DFT results

Co2ZrSi2 (I4/mmm) by PBE → electronic density of states at the Fermi level N(EF) 0.475 states/eV per atom
VMn (Pm-3m), -1% equibiaxial strain in (001) by PBE → electronic density of states at the Fermi level N(EF) 0.296 states/eV per atom, average vF 5.672 10⁵ m/s, E_strained − E_unstrained 4.225 meV atom⁻¹, average in-plane stress (σxx + σyy)/2 (tensile > 0) -5.594 GPa
NbMoSe2S2 (P3m1) by PBE → electronic density of states at the Fermi level N(EF) 0.499 states/eV per atom
ordered TiSeS0.5Te0.5 (P3m1), under an applied pressure of 2 GPa by r²SCAN+rVV10 → electronic density of states at the Fermi level N(EF) 0.471 states/eV per atom
SrHfBi2Sb4 (P4/mmm), at 3 GPa by PBEsol (remark: doubtful: the k-mesh, or the interpolation on it, may be too coarse) → electronic density of states at the Fermi level N(EF) 0.742 states/eV per atom
RuSi2 (Fm-3m), on the lattice of NiSi2 by LDA+SOC → electronic density of states at the Fermi level N(EF) 0.692 states/eV per atom, average vF 5.644 10⁵ m/s
palladium (Pd) (Fm-3m) by WC → electronic density of states at the Fermi level N(EF) 2.434 states/eV per atom, average vF 2.643 10⁵ m/s, VRH shear modulus G 56.40 GPa, VRH Young's modulus 155.3 GPa, C11 249.7 GPa, C12 191.2 GPa [measured: shear modulus 43.6 GPa (fcc), Young's modulus 113 GPa (fcc), C11 227 GPa (cubic, single crystal, 298 K, adiabatic), C12 176 GPa (fcc, 298 K)]
NbMoS4 (P-6m2) by WC → electronic density of states at the Fermi level N(EF) 0.430 states/eV per atom
Ca2TiVO6 (P4/mmm) by PBE (remark: doubtful) → electronic density of states at the Fermi level N(EF) 0.271 states/eV per atom, max. atomic spin moment ms 0.492 Bohr magnetons
KLaRuO4 (I4mm) by revPBE → electronic density of states at the Fermi level N(EF) 0.622 states/eV per atom
moly disilicide (MoSi2) (P6/mmm) by PBEsol → electronic density of states at the Fermi level N(EF) 0.517 states/eV per atom, total energy with respect to the P6222 structure 643.0 meV atom⁻¹
NiPdSi2 (P21), under an applied pressure of 12 GPa by r²SCAN+rVV10 → electronic density of states at the Fermi level N(EF) 0.220 states/eV per atom
NiCu (I41/amd) by r2SCAN → electronic density of states at the Fermi level N(EF) 0.949 states/eV per atom, average vF 2.031 10⁵ m/s
PtAg2Cu3 (P4mm) by PBEsol → electronic density of states at the Fermi level N(EF) 0.303 states/eV per atom
PdCoGe2 (Pmm2) by PBE → electronic density of states at the Fermi level N(EF) 0.641 states/eV per atom, average vF 2.874 10⁵ m/s, spin polarisation in the vicinity of the Fermi level -56.92 %, max. atomic spin moment ms 0.312 Bohr magnetons
RuCu2 (Fm-3m) by PBEsol → electronic density of states at the Fermi level N(EF) 0.546 states/eV per atom, spin polarisation in the vicinity of the Fermi level -42.74 %, max. atomic spin moment ms 1.274 Bohr magnetons
PbRu2SnO6 (P4/mmm) by r²SCAN+rVV10 (remark: doubtful) → electronic density of states at the Fermi level N(EF) 0.305 states/eV per atom, max. atomic spin moment ms 1.033 Bohr magnetons
Ti3Ag (Pm-3m) by PBEsol → electronic density of states at the Fermi level N(EF) 2.206 states/eV per atom, average vF 1.521 10⁵ m/s, VRH shear modulus G 19.26 GPa, VRH Young's modulus 54.97 GPa, C11 156.8 GPa, C12 110.4 GPa
ordered GaP0.5Sb0.5 (R3m), constrained to the In2PSb lattice by PBEsol → electronic density of states at the Fermi level N(EF) 0.077 states/eV per atom
RuNiGa2 (P4/mmm), +4.5% shear deformation between [100] and [001] by revPBE → electronic density of states at the Fermi level N(EF) 0.361 states/eV per atom, average vF 5.318 10⁵ m/s, E_strained − E_unstrained 6.973 meV atom⁻¹, shear stress 3.428 GPa
LaCo2B2 (I4/mmm) by PBEsol → electronic density of states at the Fermi level N(EF) 0.447 states/eV per atom
Ge2ZnH6 (I4/mmm) by r2SCAN → electronic density of states at the Fermi level N(EF) 0.114 states/eV per atom
ordered Zr0.5Hf0.5Cu (Pmma), under an applied pressure of 8 GPa by PBE+SOC (remark: doubtful: the k-mesh, or the interpolation on it, may be too coarse) → electronic density of states at the Fermi level N(EF) 0.879 states/eV per atom
Bi2SbS3 (P-3m1) by LAK (remark: doubtful) → electronic density of states at the Fermi level N(EF) 0.497 states/eV per atom
Cs2AuSbCl6 (P4/mmm), under an applied pressure of 1 GPa by PBE+D3(BJ) (remark: doubtful) → electronic density of states at the Fermi level N(EF) 0.167 states/eV per atom
WVS2Te2 (P3m1), constrained to the WMoS2Te2 lattice by rVV10 → electronic density of states at the Fermi level N(EF) 0.288 states/eV per atom, spin polarisation in the vicinity of the Fermi level -71.91 %, max. atomic spin moment ms 0.666 Bohr magnetons
ordered Sn0.5Ge0.5 (P63/mmc), under an applied pressure of 4.5 GPa by r2SCAN → electronic density of states at the Fermi level N(EF) 0.487 states/eV per atom
AgNa2N (P4/mmm) by PBEsol → electronic density of states at the Fermi level N(EF) 0.268 states/eV per atom, average vF 2.341 10⁵ m/s
CdIn2SnO4 (P-3m1) by r²SCAN+rVV10 (remark: doubtful) → electronic density of states at the Fermi level N(EF) 0.158 states/eV per atom
VRe2Sn (Ama2), on the lattice of VMn2Sn by PBE → electronic density of states at the Fermi level N(EF) 0.796 states/eV per atom
IrPd3 (P-6m2), under an applied pressure of 4 GPa by PBE → electronic density of states at the Fermi level N(EF) 1.735 states/eV per atom
SrAg5 (P6/mmm) by AM05 → electronic density of states at the Fermi level N(EF) 0.411 states/eV per atom